DFT results

At the r²SCAN level, the (110) surface of CoNi2 (Immm) shows a work function of 4.99 eV.
According to r²SCAN, the (100) surface of BaY4Pt5 (Pnma) has a work function of 1.76 eV.
At the r²SCAN level, the (100) surface plane of PdRhP (Pnma, #62) shows a work function of 4.82 eV.
According to r²SCAN+rVV10, the (001) surface plane of In$_{6}$CuRh$_{5}$ (Pmmn, #59) has a work function of 4.65 eV.
According to GGA-PBEsol, the (011) surface plane of GaCo$_{2}$Lu$_{2}$ (Immm, #71) (spin-restricted) has a work function of 4.05 eV.
At the r²SCAN level, the (102) surface plane of Nb$_{3}$Ru$_{2}$O$_{10}$ (P4$_{2}$/mnm, #136) shows a work function of 5.67 eV.
At the GGA-PBEsol level, the (111) surface of L12 TiAl3 (Pm-3m) shows a work function of 4.44 eV.
At the r²SCAN level, the (301) surface of CaScHf3N5 (C2/m) shows a work function of 1.77 eV.
According to r²SCAN, the (102) surface plane of Ga$_{3}$NaGe (P4/mmm, #123) has a work function of 3.78 eV.
According to r²SCAN, the (101) surface plane of AlCoLa (C2/m, #12) (spin-restricted) has a work function of 3.15 eV.
According to r²SCAN+rVV10, the (110) surface plane of Al$_{2}$PtNi (Fm$\bar{3}$m, #225) (spin-restricted) has a work function of 4.88 eV.
According to r²SCAN, the (21$\bar{3}$2) surface plane of Pt$_{2}$NiSc$_{3}$ (P$\bar{3}$m1, #164) (spin-restricted) has a work function of 3.42 eV.
At the r²SCAN level, the (10$\bar{1}$4) surface plane of Th$_{2}$O$_{2}$Se (P$\bar{3}$m1, #164) shows a work function of 2.14 eV.
At the r²SCAN level, the (110) surface plane of AlMn$_{2}$O$_{6}$ (P4$_{2}$/mnm, #136) shows a work function of 7.20 eV.
At the r²SCAN level, the (021) surface plane of Ga$_{5}$Fe$_{6}$ (C2/m, #12) shows a work function of 4.46 eV.
According to r²SCAN+rVV10, the (10$\bar{1}$1) surface plane of AgK$_{2}$ (P6$_{3}$/mmc, #194) has a work function of 2.27 eV.